{"formula": "Sb3Se4", "sg": "C2/m, #12", "case": "2D sheet, 1 ML", "xc": "r2SCAN+D3(BJ)", "remark": "doubtful: the cells may differ in a second way, such as a distortion that only some of them made, so their differences needn't come from the stated change", "average nearest-neighbor distance [Å]": 2.748}
{"formula": "Co4IrRu(010)", "sg": "Amm2, #38", "case": "5.2-Å-thick slab", "xc": "DFT (PBEsol)", "average nearest-neighbor distance [Å]": 2.381, "vertical distance between the film's topmost and bottommost nuclei [Å]": 3.844, "closest atom–atom distance [Å]": 2.326}